First-principles data

bare (110)-oriented molybdenum surface, surface Mo atom (bonded to 10 Mo, and to O of the adsorbate; level with the adsorbate-free surface's top heavy atom; one of 2 alike) beside reacted SO2 (split into 2 × O (on Mo) and S (on Mo)), adsorbed at a surface density of 0.89 × 10¹⁴ per cm²
functional: r²SCAN ΔSCF on r²SCAN+rVV10 geometries
remark: other products may be lower
core-level Mo 3d5/2 binding energy (from the Fermi level, calibrated to one measured line): 227.87 eV
core-level Mo 3d5/2 binding-energy shift (relative to the substrate's own line): -0.02 eV
initial-state part of the Mo 3d5/2 shift (relative to the substrate's own line): 0.06 eV
final-state (screening) part of the Mo 3d5/2 shift (relative to the substrate's own line): -0.08 eV